rhombohedral CdZnTe₂ in R3m, #160 by PBEsol+D3 → VRH shear modulus G 17.04 GPa, Young's modulus E in the Hill approximation 46.07 GPa, second-order elastic constant C11 77.08 GPa, second-order elastic constant C12 39.47 GPa, second-order elastic constant C13 37.24 GPa
hexagonal potassium antimonide, +2% (0001) biaxial strain, out-of-plane dimension fixed by GGA-PBEsol → average nearest-neighbor distance ⟨dNN⟩ 3.537 Å, minimum distance from Sb to its nearest neighbors 3.534 Å, longest Sb–X distance (X = first-shell neighbor) 3.980 Å